A rhodium-for-carbon substitution (Rh_C) in 4H-SiC (polytype 4H, site C(k), defect charge -1, Rh off-site after relaxation, defect density 1e20 cm^-3, scattering by free carriers excluded) was studied in PBEsol (partly with r²SCAN force constants) + T-matrix and Boltzmann transport (remark: the same calculation in r2SCAN missed its lab check on dopants that give free carriers; from a small supercell, whose images affect the defect strongly), where its average phonon-defect scattering rate at 2 THz due to the mass difference only equals 1.1 ns⁻¹, its average phonon-defect scattering rate at 3 THz due to the mass difference only equals 8.6 ns⁻¹, its average phonon-defect scattering rate at 4 THz due to the mass difference only equals 59 ns⁻¹, its average phonon-defect scattering rate at 6 THz due to the mass difference only equals 290 ns⁻¹, its average phonon-defect scattering rate at 8 THz due to the mass difference only equals 74 ns⁻¹ and its average phonon-defect scattering rate at 12 THz due to the mass difference only equals 76 ns⁻¹.
Within HSE06 (partly with r²SCAN force constants) + T-matrix and Boltzmann transport, a hydrogen-for-oxygen substitution (H_O) in ZnInGaO₄ (zinc indium gallium oxide) (R3m, #160) (ordered model, O site with 1 Ga and 3 Zn neighbors, q = +1, defect density 1e20 cm⁻³, without phonon-carrier scattering) (remark: the same calculation in r2SCAN missed its lab check on dopants that give free carriers; the real, disordered material conducts heat much less well) is found to have an average phonon-defect scattering rate at 1.5 THz due to the mass difference only of 0.020 ns⁻¹.